First-principles data

bare Pt(111), ordered monolayer of the phosphonic acid C6H7O3P (R-PO(OH)2 → RPO3H* + ½ H2, R = phenyl), 4.28 molecules per nm², 2 per cell; r2SCAN+rVV10 on rev-vdW-DF2 geometries (remark: not checked against measurements); energy of reaction per attached molecule starting from the unfunctionalised substrate and the gas (negative if downhill) -1.36 eV; work function of the surface without the monolayer 5.84 eV
tetragonal P42/nmc HfO2 with Gd substituting 12.5% of the cation sites and F substituting 6.25% of the anion sites, zero stress, one Hf28Gd4O60F4 special quasirandom structure (SQS); PBEsol (remark: not checked against measurements; the tetragonal cell is distorted, and is tetragonal only on average; 4f levels left out); calculated E_g (counting any defect levels) 4.42 eV
β-Si3N4, zinc on the silicon site (Zn_Si), neutral charge state, spin moment 2 μ_B, orientationally averaged; HSE06 (partly with r2SCAN force constants) + T-matrix and Boltzmann transport (remark: the same calculation in r2SCAN missed its lab check; leaves out scattering by the defect's spin or reorientation; may not be converged in the phonon mesh; this method makes the pure crystal's conductivity far too high; a defect's relative effect may be much too large; the force constants are rough); number density of defects degrading the 300 K lattice thermal conductivity by 10% 2.2e+18 per cm³; number density of defects degrading the 300 K lattice thermal conductivity by 50% 3.4e+19 per cm³
Te-In-In-Se-Se-In-In-Te (bottom to top) In2SeTe bilayer of GaSe-type layers in AbbA CbbC stacking, bottom-up stacking notation, uppercase anions; LDA (remark: not checked against measurements); energy vs. the AbbA BaaB stacking -23.73 meV per unit cell; distance from the top atomic plane of the lower layer to the bottom atomic plane of the upper layer 2.631 Å; interlayer shear mode (SM) frequency for rigid layers 18.9 cm-1; rigid-layer breathing mode frequency 23.7 cm-1
amorphous HfO2 surface with F at an areal density of 6.7 atoms/nm², C atom (bonded to 2 H and 2 C; one of 2 alike) of intact adsorbed Ru(EtCp)2, surface coverage 0.84 nm⁻²; HSE06 ΔSCF on r2SCAN+rVV10 geometries (remark: not checked against measurements; one small patch, and a learned potential made the glass; the surface is metastable, as it has a lower form); core-level C 1s binding-energy shift (relative to C bonded to 2 H and 2 C in gaseous Ru(EtCp)2) -0.21 eV
transition state of hydrogen in-diffusion at the (111) surface of molybdenum, H loading 15.5 atoms/nm² (8 per cell), one atom—the most weakly bound—between its preferred sites ≤ 2.15 Å and 2.15–4.3 Å deep, rest of the layer on the surface; rev-vdW-DF2 (remark: the saddle leads to a state with another adatom moved); magnitude of the largest host-atom displacement from all H in the simulation cell 0.21 Å; host-lattice strain energy per cell due to all H atoms 0.72 eV
TaSi2 [#180], P_i migration, phosphorus substitutes for and ejects a lattice silicon atom during migration, along [001], where diffusion is fastest, exposed to PH3 and H2 at 1 bar each, hypothetical dilute solid solution with no compound formed; RPBE + harmonic transition-state theory on rescaled r2SCAN geometries and vibrations (remark: not checked against measurements; one saddle of the network is mostly a move of host atoms, with an assumed prefactor); log₁₀[Φ/(atoms m⁻¹ s⁻¹)] at 100 °C -41.5; log₁₀[Φ/(atoms m⁻¹ s⁻¹)] at 400 °C -13.0; log₁₀[Φ/(atoms m⁻¹ s⁻¹)] at 800 °C 0.4
bare Ge(100), with buckled dimers (p(2×2)), surface Ge atom (bonded to 3 Ge, and to N of the adsorbate; 0.6 Å below the adsorbate-free surface's top heavy atom) beside the adsorbed product of the step Hf(NMe2)3* → Hf(NMe2)2* + NMe2* (earlier: Hf(NMe2)4 dissociates at its bond to NMe2), coverage 0.78 per nm²; PBEsol ΔSCF on r2SCAN+rVV10 geometries (remark: its lab check passed, but had no case like this; a 3p hole stands in for the 3d one; the product may have lower forms); E_B(Ge 3d5/2) (adsorbate-free surface E_vac = 0, calibrated to one experimental line) 34.27 eV; ΔBE(Ge 3d5/2) vs. the substrate peak 0.45 eV